DFT results

MoSi2C3 (Imm2) (-2.25% uniaxial strain along [100]) was studied in DFT (PBE), where its d_max from Si to its first coordination shell equals 1.901 Å and its average strain perpendicular to the loading direction equals 0.454 %.

Within optB88-vdW, a 2D sheet of SSe3Te2Zr3 is found to have a DOS near E_F (about ±0.2 eV) of 0.186 states/eV per atom.

FeB-type SiTi (Pnma) was studied in PET-OMat-S (machine-learned potential) (remark: without LO-TO splitting), where its ω_max(Γ) equals 440 cm⁻¹.

GeSi5 (I-4m2) (ε_biax = -1.5% in the (110) plane) was studied in DFT (PBEsol), where its E_strain equals 4.844 meV per atom and its average in-plane stress (tensile positive) equals -2.550 GPa.

Within DFT (LDA), Br2Cr2IP (Pmm2) is found to have a volume per atom of 23.2 Å3/atom.

Ba2SnTe4 (I4/mmm) (using the Ba2TiTe4 cell parameters) was studied in DFT (PBEsol), where its DOS near E_F (about ±0.2 eV) equals 0.670 states/eV per atom.

FeSe2 (P-3m1) was studied in PBE+D3(BJ) (remark: not the ground state), where its DOS near E_F (about ±0.2 eV) equals 0.993 states/eV per atom, its avg. Fermi velocity v_F equals 1.954 10⁵ m/s, its DOS spin polarization near E_F equals -59.11 %, its maximum local spin moment equals 1.405 Bohr magnetons and its total-energy difference E − E_Pnnm equals 174.5 meV per atom.

Ag3Cu3Sn2 (Amm2) was studied in DFT (PBE), where its d_max from Cu to its first coordination shell equals 3.252 Å.